Calculated properties

Calculations on Ni4PtGe3 (Pm) (on the lattice of Ni4SiGe3) with PBE yield a density of states within about 0.2 eV of the Fermi energy of 0.570 states/eV per atom.